Calculated properties

strained cells' stresses (r2SCAN+rVV10) predicts that Rb₂SnP₂ (Ibam, no. 72) has a longitudinal modulus, as AMSET was given it of 35 GPa.
ensemble Monte Carlo (on r2SCAN's valleys corrected by HSE06) gives CsCuMgS₂ (I-4m2, no. 119) (bands: hse06, direction: fastest, kelvin: 300, field: 100, length: 50) a mean velocity of electrons over their first 50 nm at 100 kV/cm of 0.988 10⁷ cm/s and an electron mobility along the field by Monte Carlo of 120 cm²/(V s).
DFT (r2SCAN) predicts that ScNiCu(001) surface (Pnma, no. 62) (no spin) has a work function of 3.19 eV.
DFT (r2SCAN) gives clinoenstatite-type MgGeO₃ a lattice thermal conductivity along a at 300 K by the Boltzmann equation in r2SCAN of 10.78 W/(m K), a lattice thermal conductivity along b at 300 K by the Boltzmann equation in r2SCAN of 9.86 W/(m K), a lattice thermal conductivity along c at 300 K by the Boltzmann equation in r2SCAN of 16.55 W/(m K), a free path beyond which half of the heat is carried at 300 K by the Boltzmann equation in r2SCAN of 76.2 nm, a mean lattice thermal conductivity with one isotope of each element at 300 K by the Boltzmann equation in r2SCAN of 13.07 W/(m K) and a share of the heat-carrying phonons' scattering that is by four-phonon collisions at 300 K by the Boltzmann equation in r2SCAN of 3.3 %.
DFT (r2SCAN) predicts that Ti₂CS (P6₃/mmc, no. 194) has a density of 4.66 g/cm³, an energy above competing phases of -56 meV/atom, a cohesive energy of 6.40 eV/atom and a states at Fermi level of 0.24 per eV per atom. Measurements on it find a density of 4.62 g/cm³ (theoretical density from lattice parameters).
r2SCAN, from the optical spectrum predicts that MgPd₆Tl (I4mm, no. 107) has a plasma energy of the free electrons of 3.53 eV.
r2SCAN+rVV10 gives Cu₂GaBS₄ (I-4, no. 82) a volume of 16.1 Å³/atom.
r2SCANh, of the electrons alone, at long wavelengths predicts that Na₃AgSn₂O₆ (C2/m, no. 12) has a birefringence of 0.219 and a refractive index of 1.863.
DFT (r2SCAN) gives SrBe₃O₄ (P-62c, no. 190) a shear modulus of 85 GPa and a Young's modulus of 214 GPa.
vdW-DF-cx predicts that Zr₃N₂ (R-3c, no. 167) has a density of 7.06 g/cm³, an energy above competing phases of 29 meV/atom and a states at Fermi level of 0.40 per eV per atom.
HSE06, on the structure from r2SCANh gives BaTi₆O₁₃ (P-1, no. 2) an electronic permittivity in HSE06 of 5.06.
r2SCAN+rVV10 gives AgAl₅S₈ (F-43m, no. 216) an energy of formation of -1.14 eV/atom.